Within PET-OMat-S+D3(BJ) (machine-learned potential), Mg2SiGeP2As2 (C2, no. 5) (C2 order with 50% unlike pairs) is found to have a formation energy of -0.29 eV per atom.